Simulation summary

| compound | system | functional | remark | ⁶⁹Ga isotropic hyperfine coupling constant [MHz] | principal ⁶⁹Ga hyperfine coupling constant of smallest magnitude [MHz] | ⁶⁹Ga hyperfine tensor eigenvalue of second-largest magnitude [MHz] | largest-magnitude ⁶⁹Ga A-tensor principal component [MHz] |
|---|---|---|---|---|---|---|---|
| amorphous Ga-Zn oxide (Ga:Zn = 2:1) | Ga atom (neighbours O at 1.86, 1.88 and 1.91 Å; nearest metal Zn at 2.81 Å; 1.92 Å from the defect) with the most spin in its sphere at an O vacancy (charge +1; the missing O was bonded to 2 Ga and 1 Zn; nearest metals Ga at 1.9 Å, Zn at 2.3 Å, Ga at 2.4 Å, Ga at 2.9 Å and Ga at 3.3 Å) | HSE06 on r2SCAN geometries | not checked against measurements; a learned potential made the glass; this method's Ga and In couplings were 30 to 70% too small in two measured radicals; the isotropic part lacks core polarization; this form is never the stable one in HSE06 | 2638 | 2563 | 2565 | 2784 |